Simulation summary

## La/Ga co-doped SrTiO3 perovskite (1 La replacing Sr and 1 Ga replacing Ti per 8 f.u.), single quasi-random supercell, zero stress
GGA-PBEsol results
remark: not checked against measurements
formation energy relative to 0.875 perovskite SrTiO3 + 0.125 perovskite LaGaO3: 1.5 meV per formula unit